DFT (PBE) run on magnesium aluminum niobium oxide (Mg4AlNbO8) [I-4], [001]–[100] shear strain: +1.12% finished: me* = 0.43 m_e
r2SCAN+rVV10 run on lanthanum yttrium scandium oxide (LaYSc2O6) [P-3m1] finished: me* = 0.93 m_e
mBJ run on zinc blende AlAs [F-43m], [001]–[110] shear strain: +4.5% finished: me* = 0.36 m_e; vs experiment: unstrained AlAs (F-43m): electron mass 0.35 m_e (density-of-states, approximate)
DFT (PBEsol) run on Pb4SSe2Te [Cm] (remark: doubtful) finished: me* = 0.11 m_e
GFN1-xTB (tight binding) run on beta-Si3N4 [P63/m] finished: me* = 1.26 m_e; vs experiment: Si3N4 (amorphous): electron mass 0.5 m_e (film, approximate value)
DFT (PBE) run on InGaAl3N5 [R3m], -1% biaxial strain in the (0001) plane finished: me* = 0.23 m_e
DFT (r2SCAN) run on ordered InGa0.5Al0.5S3 [R3] finished: me* = 0.12 m_e
PBE+U run on Zn2TiGeO6 [R3], at the lattice parameters of Zn2SnGeO6 finished: me* = 0.38 m_e
GLLB-SC run on Ge2Si [I-4m2], ε_biax = -1% in the (110) plane finished: me* = 0.27 m_e
DFT (PBE) run on monoclinic HfO2 [P21/c], ε_biax = -1.5% in the (100) plane finished: me* = 1.56 m_e
PBE+D3(BJ) run on SiO2 [P6222], ε_biax = -1% in the (11-20) plane finished: me* = 0.53 m_e; vs experiment: SiO2 (amorphous): electron mass 0.5 m_e (film, tunnelling effective mass, thermally grown thin oxide, Fowler-Nordheim tunnelling)
DFT (PBEsol) run on ordered Sc0.4Ga0.2Al0.4N [R3m], at the lattice parameters of In2GaAl2N5 (remark: doubtful) finished: me* = 0.26 m_e
DFT (PBEsol) run on TaSbO5 [Pmmm] finished: me* = 0.41 m_e
DFT (r2SCAN) run on PbSe2O5 [P21/c], -1% [010] uniaxial strain finished: me* = 1.66 m_e
DFT-LDA run on W2Mo2S7Se [Pm], -1% biaxial strain in the (001) plane (remark: doubtful) finished: me* = 0.58 m_e
DFT (PBEsol) run on sodium chromium oxide (NaCrO2) [C2/m] finished: me* = 1.58 m_e